DFT results

Formula; System; Functional; Remark; Kinematic threshold energy E_th of incident H ions for any lasting lattice damage [eV]; Kinematic threshold energy E_th of incident He ions for any lasting lattice damage [eV]; Kinematic threshold energy E_th of incident B ions for any lasting lattice damage [eV]; Kinematic threshold energy E_th of incident F ions for any lasting lattice damage [eV]; Kinematic threshold energy E_th of incident Ar ions for any lasting lattice damage [eV]; Kinematic threshold energy E_th of incident As ions for any lasting lattice damage [eV]
InGaAs2; PKA on the As sublattice, zinc blende, CuAu-type order, NN shell 2 Ga + 2 In, N = 144 atoms, 0 K, recoil direction d = [0.53, -1, -0.79] at 57° to the nearest bond, impact parameter 1.5 Å w.r.t. the In atom 4.7 Å ahead; r2SCAN molecular dynamics; "not checked against measurements; from the kinematics of one head-on collision with a free atom"; 218; 59.2; 25.9; 17.7; 12.6; 11.4